Calculated properties

Calculations on a (010)-oriented orthorhombic Ge1 Ti5 surface in Cmmm (film 6.4 angstroms in thickness) with DFT (r2SCAN) yield a surface energy σ of 2.15 J m-2.
Calculations on the (110) surface of FePt2Zn in P4/mmm (3.9 Å film) with SevenNet-0 (machine-learned potential) yield a surface energy σ of 1.12 J m-2.
With TM, we obtain for the (100) surface of CaPtH4 in Immm (3.9 Å film) (remark: doubtful: it includes the strain energy of another functional's geometry) a surface energy σ of 0.55 J m-2.
With hybrid DFT (HSE06), we obtain for a (101)-oriented tetragonal La4 Sc1 Y4 surface in I4/mmm (film 9.1 angstroms in thickness) (remark: doubtful: it includes the strain energy of another functional's geometry) a surface energy σ of 1.01 J m-2.
With BEEF-vdW, we obtain for the (010) surface of Sc6NiGa5 in Cmmm (13.9 Å film) (remark: doubtful: it includes the strain energy of another functional's geometry) a surface energy σ of 1.18 J m-2.
With DFT (PBEsol), we obtain for a (10-10)-oriented hexagonal Ga1 Sb2 Y6 surface in P-62m (film 14.1 angstroms in thickness) a surface energy σ of 0.99 J m-2.
Calculations on a (001)-oriented orthorhombic Al2 Mo1 surface in Cmcm (film 7.3 angstroms in thickness) with PET-MAD-S 1.6 (machine-learned potential) yield a surface energy σ of 2.34 J m-2.
With SOGGA, we obtain for the (10-10) surface of PdNi3 in R-3m (3.7 Å film) (remark: doubtful: it includes the strain energy of another functional's geometry) a surface energy σ of 2.42 J m-2.
Calculations on a (010)-oriented monoclinic Au1 Cs1 Se1 Te2 surface in C2/c (film 13.2 angstroms in thickness) with DFT (PBEsol) yield a surface energy σ of 0.12 J m-2.
Calculations on a (11-20)-oriented hexagonal As1 Cs1 Zn1 surface in P-6m2 (film 6.3 angstroms in thickness) with r2SCAN+SOC yield a surface energy σ of 0.35 J m-2.
Calculations on a (100)-oriented tetragonal Ru2 Si2 Zr1 surface in I4/mmm (film 6.1 angstroms in thickness) with r2SCAN+SOC yield a surface energy σ of 2.53 J m-2.
Calculations on a (100)-oriented orthorhombic Co2 Mg3 Y2 surface in Cmmm (film 7.4 angstroms in thickness) with DFT (r2SCAN) (remark: doubtful: it includes the strain energy of another functional's geometry) yield a surface energy σ of 1.24 J m-2.
With hybrid DFT (HSE06), we obtain for a (001)-oriented monoclinic Au1 K1 S3 surface in C2/c (film 6.9 angstroms in thickness) a surface energy σ of 0.06 J m-2.
With hybrid DFT (HSE06), we obtain for a (010)-oriented monoclinic Au4 Hf1 Sc1 surface in C2/m (film 5.3 angstroms in thickness) (remark: doubtful: it includes the strain energy of another functional's geometry) a surface energy σ of 1.91 J m-2.
With DFT (PBEsol), we obtain for a (100)-oriented tetragonal Mo1 Ni2 Pt1 surface in I4/mmm (film 9.3 angstroms in thickness) a surface energy σ of 2.75 J m-2.
With HSE12s, we obtain for a (010)-oriented orthorhombic Fe1 Ge1 Nb1 surface in Pnma (film 7.6 angstroms in thickness) (remark: doubtful: it includes the strain energy of another functional's geometry) a surface energy σ of -0.83 J m-2.
With PET-OMat-S (machine-learned potential), we obtain for the (10-10) surface of La2RuCo3 in P63/mmc (4.4 Å film) a surface energy σ of 0.76 J m-2.
With PET-MAD-S 1.6 (machine-learned potential), we obtain for a (010)-oriented monoclinic Nb5 V1 surface in C2/m (film 13.6 angstroms in thickness) a surface energy σ of 2.13 J m-2.
Calculations on the (110) surface of TiTa2Ru4Al in P4/mmm (6.6 Å film) with hybrid DFT (HSE06) (remark: doubtful: it includes the strain energy of another functional's geometry) yield a surface energy σ of 2.68 J m-2.
Calculations on the (100) surface of Hg2Zn3Te5 in I-4m2 (8.8 Å film) with DFT (r2SCAN) (remark: doubtful: it includes the strain energy of another functional's geometry) yield a surface energy σ of 0.23 J m-2.
Calculations on the (11-20) surface of HgInPSe in R3m (12.6 Å film) with WC (remark: doubtful: it includes the strain energy of another functional's geometry) yield a surface energy σ of 0.48 J m-2.
Calculations on a (100)-oriented tetragonal Ge2 In1 Pd7 surface in I4/mmm (film 6.0 angstroms in thickness) with hybrid DFT (HSE06) (remark: doubtful: it includes the strain energy of another functional's geometry) yield a surface energy σ of 1.23 J m-2.
Calculations on a (100)-oriented tetragonal Al4 Ge2 La2 Ni1 surface in I4/mmm (film 6.3 angstroms in thickness) with DFT (r2SCAN) yield a surface energy σ of 1.09 J m-2.
Calculations on a (001)-oriented monoclinic Br6 Ir1 K2 surface in C2/m (film 11.9 angstroms in thickness) with DFT (PBEsol) yield a surface energy σ of 0.08 J m-2.